GGA-PBEsol gives Pb2CrSbO6 [C2/m, #12] (remark: doubtful: the gap is so narrow that the bands may be inverted) a directional harmonic mean hole mass ⟨1/mh*⟩⁻¹ of 1.779 m₀.